Computed values

We ran r2SCAN+rVV10 on a single Ag adatom on Cu(111) under 3% of biaxial tension (remark: not checked against measurements) and found that its hopping diffusion barrier in the easiest direction is 0.051 eV.